Within DFT (r2SCAN), silicon-site lead in chalcopyrite ZnSiP₂ (space group I-42d, No. 122) (1 in 8) is found to have a substitutional energy of 1.72 eV.
Within MACE-MPA-0 (machine-learned potential), phosphorus-site selenium (site 3 of 3) in Ni₄La₂GeP₃ (space group Cmm2, No. 35) (1 in 9) is found to have a substitutional energy of 0.52 eV.